First-principles data

the reaction Al(C2H5)3* → Al(C2H5)2* + C2H5* on Al/Sc-terminated Al3Sc(111)
functional: rev-vdW-DF2
Al-C separation at the saddle point for the dissociating bond: 2.63 Å
abs(ν_imag) at the TS, rigid slab: 88 1/cm
zero-point energy contribution to the forward activation barrier: 0.01 eV

the reaction Al(N(CH3)2)2(Cp)* → Al(N(CH3)2)2* + (Cp)* on Al-terminated Al3Ti(110)
functional: rev-vdW-DF2
remark: the barrier may be too low, as DFT didn't follow the whole path
Al-C separation at the saddle point for the dissociating bond: 2.60 Å
abs(ν_imag) at the TS, rigid slab: 70 1/cm
net adsorbate charge at the transition state from Bader analysis: -1.29 e
zero-point energy contribution to the forward activation barrier: -0.05 eV

reaction Al(N(CH3)2)(EtCp)* → Al(N(CH3)2)* + (EtCp)* on Al/Ir-terminated IrAl(110)
functional: rev-vdW-DF2
Al-C separation at the saddle point for the dissociating bond: 2.74 Å
abs(ν_imag) at the TS, rigid slab: 147 1/cm
net adsorbate charge at the transition state from Bader analysis: 0.68 e
zero-point energy contribution to the forward activation barrier: -0.03 eV

reaction Al(EtCp)I* → AlI* + (EtCp)* on Al/Co-terminated CoAl(110)
functional: rev-vdW-DF2
Al-C separation at the saddle point for the dissociating bond: 3.19 Å
abs(ν_imag) at the TS, rigid slab: 67 1/cm
net adsorbate charge at the transition state from Bader analysis: -0.27 e
zero-point energy contribution to the forward activation barrier: -0.01 eV

the reaction AlH2(CH3)* → AlH2* + CH3* on Al/Ni-terminated NiAl(110)
functional: rev-vdW-DF2
Al-C separation at the saddle point for the dissociating bond: 2.98 Å
abs(ν_imag) at the TS, rigid slab: 96 1/cm
net adsorbate charge at the transition state from Bader analysis: -0.06 e
zero-point energy contribution to the forward activation barrier: -0.06 eV

the reaction Al(iPr-amd)(CH3)2* → Al(iPr-amd)(CH3)* + CH3* on Al-terminated θ-CuAl2(001), iPr-amd: N,N'-diisopropylacetamidinate
functional: rev-vdW-DF2
remark: the barrier may be too low, as DFT didn't follow the whole path
Al-C separation at the saddle point for the dissociating bond: 2.56 Å
abs(ν_imag) at the TS, rigid slab: 72 1/cm
net adsorbate charge at the transition state from Bader analysis: -0.59 e
zero-point energy contribution to the forward activation barrier: 0.03 eV